AuSr$_2$Sb [Fm$\bar{3}$m] by DD-r2SCANH with spin-orbit coupling -> calculated band gap E$_g$ 0.86 eV